Calculated properties

Q: What does SCAN+rVV10 give for Sn2Al3ZnCa3 (P-62m, No. 189)?
A: The mean density of states in a window of roughly ±0.2 eV centred on E_F is 0.372 states/eV per atom.

Q: What does r²SCAN+rVV10 give for the (0001) Cu3Ni2Pt surface (R-3m, No. 166) (t_film = 18.8 Å)?
A: The mean density of states in a window of roughly ±0.2 eV centred on E_F is 0.683 states/eV per atom, the spin polarisation of the electronic states near the Fermi level is -50.88 % and the maximum site-projected spin moment is 0.765 μ_B.